Simulation summary

We ran HSE06 hybrid DFT on Mg2HfO4 (C2/m) and found that its calculated band gap E_g is 5.49 eV.
We ran HSE06 hybrid DFT on magnesium metaborate (Pbcn, no. 60) and found that its magnetization M is 0.00 μB/atom.
When Ge4SeS3 (P-1, no. 2) is calculated with r²SCAN+D4, the area-normalized exfoliation energy is 26.7 meV/Å², the ionisation energy of a free-standing layer is 5.297 eV, the isolated-layer net areal moment density m/A is 0 μB per nm², the calculated ΔE (lowest direct gap − fundamental gap, free-standing 1L) is 0.03 eV and the calculated bulk-to-monolayer band-gap widening is 0.69 eV.
When Ba4Lu6O13 (Iba2, no. 45) is calculated with HSE06 hybrid DFT, the calculated band gap E_g is 3.79 eV.
When Pb4Sb2Te2S5 (R-3m, no. 166) is calculated with r²SCAN+rVV10, the magnetization M is 0.00 μB/atom.
We ran r2SCAN meta-GGA on KNb4O6 (P4/mmm, no. 123) and found that its modulus of elasticity in shear is 107 GPa and its tensile modulus is 273 GPa.
When mullite-type Bi2Al4O9 is calculated with HSE06 with spin-orbit coupling where it matters, at 300 K, the density of states effective mass for electrons m_de with the HSE06 hybrid functional is 0.69 m_0.
When Sr2Bi2S5 (P-3m1, no. 164) is calculated with r²SCAN+rVV10, the enthalpy of formation is -1.32 eV/atom.
When Mg5In2 (Ibam, no. 72) is calculated with r2SCAN meta-GGA, the atomic volume is 22.9 Å^3/atom.
We ran r2SCAN meta-GGA on Bi3SbS6(10-1) surface (P21/m, no. 11) and found that its γ_surf is 0.20 J m-2.
When Rh2Ge (Pnma, no. 62) is calculated with OFR2, the enthalpy of formation is -0.44 eV/atom.
When LuPt2B (P6222, no. 180) is calculated with r²SCAN+rVV10, the elongation ratio of the Wulff shape is 1.1, the degree of flatness of the equilibrium particle shape is 1, the area fraction of the dominant facet family in the Wulff shape is 32 %, the weighted surface energy γ̄ (Wulff shape) is 2.18 J m-2, the energy of formation of a 5 nm nanocrystal is -0.799 eV/atom and the ECS sphericity is 0.96.
We ran r2SCAN meta-GGA on Ba2ThS4 (Cc, no. 9) (ISPIN = 1) and found that its density ρ is 5.50 g/cm3 and its atomisation energy per atom is 5.48 eV/atom.
We ran GW (G0W0 from r²SCAN) on RbTaB2O6 (Pmn21, no. 31) (start: r²SCAN) and found that its calculated band gap E_g is 6.21 eV.
When Re2Fe3Al4 (C2/m) is calculated with r2SCAN meta-GGA, the enthalpy of formation is -0.17 eV/atom.
We ran RPBE on LiMgPdSn (F-43m, no. 216) and found that its ΔE_C* − ΔE_CH3* from RPBE is 3.01 eV.
We ran DFT-LDA on LaPd3Pt2(100) surface (Cmmm, no. 65) and found that its γ_surf is 1.86 J m-2.
When SrZrTeO6 (P312, no. 149) is calculated with r²SCAN+rVV10, the density ρ is 5.06 g/cm3, the E_compound − E_competing phases is 33 meV per atom and the atomisation energy per atom is 5.64 eV/atom.
We ran r2SCAN meta-GGA on a neutral N vacancy in Mg4HfTa7N12 (P-31m) and found that its net moment change per monovacancy (ΔM_vac) is 0.00 μ_B.
When Nb (Im-3m) is calculated with DFT (PBEsol), the enthalpy of formation is 0.00 eV/atom.
When AuIn3O6 (P-1, no. 2) is calculated with HSE06 hybrid DFT, the calculated band gap E_g is 2.63 eV.
We ran r2SCAN meta-GGA on PbSi7(111) surface (P-43m, no. 215) and found that its γ_surf is 1.17 J m-2.
When Ti8CN7(100) surface (Fm-3m, no. 225) is calculated with r2SCAN meta-GGA, the γ_surf is 1.50 J m-2.
When Sn3Se4 (Pbam, no. 55) is calculated with r2SCAN meta-GGA, the bulk modulus is 14 GPa.
We ran r2SCAN meta-GGA on D022 tantalum trialuminide(110) surface and found that its γ_surf is 2.02 J m-2.
We ran r2SCAN meta-GGA on C15 Laves phase BaPd2 and found that its density ρ is 9.04 g/cm3, its E_compound − E_competing phases is -73 meV per atom, its atomisation energy per atom is 4.06 eV/atom and its density of states at the Fermi energy is 0.19 per eV per atom.
When ThCu3 (P63/mmc) is calculated with r2SCAN meta-GGA, the density ρ is 9.83 g/cm3, the E_compound − E_competing phases is 78 meV per atom, the atomisation energy per atom is 4.49 eV/atom and the density of states at the Fermi energy is 0.48 per eV per atom.
When the (10-1) surface of Ti4TaMo (C2/m) is calculated with r2SCAN meta-GGA, the γ_surf is 2.18 J m-2.
When ErCu2Ge2 (I4/mmm) is calculated with r2SCAN meta-GGA, the density ρ is 8.91 g/cm3, the E_compound − E_competing phases is -22 meV per atom and the density of states at the Fermi energy is 0.20 per eV per atom.
When strontium aluminate (Pnma, no. 62) is calculated with r2SCAN meta-GGA, the bulk modulus is 184 GPa.
When Ba5Y8Zn4O21 (I4/m, no. 87) is calculated with HSE06 hybrid DFT, the calculated minimum vertical gap between the valence and conduction bands is 4.97 eV.
When Mn3Al4 (Immm, no. 71) is calculated with r2SCAN meta-GGA, the enthalpy of formation is -0.18 eV/atom.